crystal & symmetry & case & method & quasiparticle renormalization factor Z at E_F from G₀W₀ on top of r²SCAN & band narrowing at E_F from r2SCAN to G0W0 [%] & occupied band width W_occ (G0W0 starting from r²SCAN) [eV] \\
\hline
MnAl3 & I4/mmm & start: r²SCAN & G0W0@r2SCAN & 0.68 & 5 & 11.84 \\